DFT results

[r2SCAN+rVV10] Mo3WTe2Se6 (space group P3m1, no. 156): nearest neighbours (Mo–Se) = 2.54 Å, nearest neighbours (W–Se) = 2.54 Å, nearest neighbours (Mo–Te) = 2.69 Å
[r2SCAN+U] RbPuO6Se (space group P1, no. 1): nearest neighbours (Se–O) = 1.70 Å, nearest neighbours (Pu–O) = 1.78 Å, nearest neighbours (Rb–O) = 2.85 Å
[r²SCAN] Sn4Fe (space group P4/mmm, no. 123): nearest neighbours (Fe–Sn) = 2.78 Å
[r²SCAN] Ga6Ba5F2 (space group P-3c1, no. 165): nearest neighbours (Ba–F) = 2.61 Å, nearest neighbours (Ga–Ga) = 2.69 Å
[r²SCAN] BaPtZnSn2 (space group P4/nmm): nearest neighbours (Pt–Sn) = 2.70 Å, nearest neighbours (Zn–Sn) = 2.81 Å, nearest neighbours (Ba–Sn) = 3.56 Å
[r²SCAN] Zn4Mg6Sr (space group P-6m2, no. 187): nearest neighbours (Mg–Zn) = 2.66 Å, nearest neighbours (Zn–Zn) = 2.75 Å, nearest neighbours (Sr–Mg) = 3.52 Å
[r²SCAN] YCe2LaP4 (space group P2/m, no. 10): nearest neighbours (Y–P) = 2.91 Å, nearest neighbours (Ce–P) = 2.92 Å, nearest neighbours (La–P) = 2.98 Å
[r²SCAN] Bi2Co2Y7 (space group Imm2, no. 44): nearest neighbours (Y–Co) = 2.82 Å, nearest neighbours (Y–Bi) = 3.17 Å
[r²SCAN] C-type InP3O9 (space group Cc): nearest neighbours (P–O) = 1.48 Å, nearest neighbours (In–O) = 2.10 Å
[r2SCAN+rVV10] Pb2TeI2 (space group P-3m1, no. 164): nearest neighbours (Pb–I) = 3.24 Å, nearest neighbours (Pb–Te) = 3.25 Å
[r2SCAN+U+rVV10] EuMnI4 (space group P2/m): nearest neighbours (Mn–I) = 2.96 Å, nearest neighbours (Eu–I) = 3.20 Å
[r²SCAN] AlAuSc (space group P-62m, no. 189): nearest neighbours (Au–Al) = 2.62 Å, nearest neighbours (Sc–Au) = 2.87 Å
[r2SCAN+rVV10] MnAg5Te6 (space group C2/m, no. 12): nearest neighbours (Mn–Te) = 2.76 Å, nearest neighbours (Ag–Te) = 2.84 Å
[r²SCAN] Rb2BrF6 (space group C2/m): nearest neighbours (Br–F) = 1.89 Å, nearest neighbours (Rb–F) = 2.81 Å
[r2SCAN+rVV10] HgIn2ThBr6 (space group P1): nearest neighbours (Hg–In) = 2.76 Å, nearest neighbours (Th–Br) = 2.80 Å
[r2SCAN+rVV10] Tl3NpTi2Te6 (space group C2/m): nearest neighbours (Ti–Te) = 2.86 Å, nearest neighbours (Np–Te) = 3.08 Å, nearest neighbours (Tl–Te) = 3.29 Å
[r²SCAN] Al3NbZr4 (space group C2/m, no. 12): nearest neighbours (Al–Al) = 2.62 Å, nearest neighbours (Zr–Zr) = 2.64 Å, nearest neighbours (Nb–Al) = 2.81 Å, nearest neighbours (Zr–Al) = 2.83 Å
[r²SCAN] AgRa2F8 (space group Immm, no. 71): nearest neighbours (Ag–F) = 1.94 Å, nearest neighbours (F–F) = 1.98 Å, nearest neighbours (Ra–F) = 2.77 Å
[r²SCAN] TiMnPt2 (space group Pmmm): nearest neighbours (Mn–Pt) = 2.73 Å, nearest neighbours (Ti–Pt) = 2.75 Å
[r2SCAN+rVV10] IrY6I10 (space group P-1, no. 2): nearest neighbours (Y–Ir) = 2.64 Å, nearest neighbours (Y–I) = 3.01 Å
[r²SCAN] Tl3Ca7N2 (space group Cmmm, no. 65): nearest neighbours (Ca–N) = 2.32 Å, nearest neighbours (Tl–Tl) = 3.27 Å, nearest neighbours (Ca–Tl) = 3.41 Å
[r²SCAN] SrMg3Al8 (space group P3m1): nearest neighbours (Al–Al) = 2.68 Å, nearest neighbours (Mg–Al) = 3.12 Å, nearest neighbours (Sr–Al) = 3.23 Å
[r²SCAN] PdTl3F6 (space group I4/m, no. 87): nearest neighbours (Pd–F) = 1.97 Å, nearest neighbours (Tl–F) = 2.59 Å
[r²SCAN] AlRh5Ca2P2 (space group P4/mbm, no. 127): nearest neighbours (Rh–P) = 2.34 Å, nearest neighbours (Ca–P) = 2.74 Å, nearest neighbours (Rh–Al) = 2.75 Å